| Crystal | Space group | System | Method | Remark | Result | measured |
|---|---|---|---|---|---|---|
| Al6Zn4TiHf | No. 121 | - | HSE06 hybrid DFT | - | mean atomic volume 17.1 Å3/atom | - |
| W2TiTa | No. 221 | - | PET-OMat-S (machine-learned potential) | - | vt (polycrystal) 1.525 km/s; ΘD (elastic) 202.0 K | - |
| AsOFCl2 | No. 14 | - | r²SCAN+D3(BJ) | - | calculated smallest valence-to-conduction band gap at the same k-point 3.703 eV | - |
| TiCdBaSe4 | No. 11 | - | EV93 | doubtful | effective mass of electrons 2.73 m_e | - |
| Zn4FeMn | No. 71 | +1.12% shear strain between [100] and [001] | GGA-PBEsol | - | DOS near EF (about ±0.2 eV) 0.557 states/eV per atom; spin polarisation of the electronic states near the Fermi level -43.03 %; maximum atom-resolved spin moment 3.178 μB; E_strain 0.327 meV per atom; shear stress component 0.710 GPa | - |
| GaCsTe2 | No. 40 | +2.25% shear strain between [100] and [001] | r2SCAN meta-GGA | - | calculated smallest valence-to-conduction band gap at the same k-point 1.795 eV | - |
| TiSnO4 | I-4m2 | - | HSE06 hybrid DFT | - | calculated bandgap energy 3.93 eV | - |
| Cu2HgSbS4 | No. 121 | - | PET-MAD-S 1.6 (machine-learned potential) | - | ΔEf -0.24 eV/atom | - |
| ε-Bi2O3 | - | +2% uniaxial strain along [100] | TM | - | calculated smallest valence-to-conduction band gap at the same k-point 2.273 eV | unstrained Bi2O3 (β, tetragonal, P-421c): band gap = 2.58 eV |
| KCoBa2N | No. 123 | - | r2SCAN meta-GGA | - | ρ 4.827 g/cc; mean nearest-neighbor separation 2.642 angstrom; unit-cell edge length a 6.067 angstrom; length of lattice vector c 3.615 angstrom; mean bond length between the K site and its 10 nearest neighbours 3.548 angstrom | - |
| Ge2Si11C | No. 44 | at 12 GPa | r2SCAN meta-GGA | - | mean atomic volume 17.1 Å3/atom | - |
| Ti2SiMoC4 | P3m1 | - | DFT-LDA | doubtful: it includes the strain energy of another functional's geometry | ΔEf 0.04 eV/atom | - |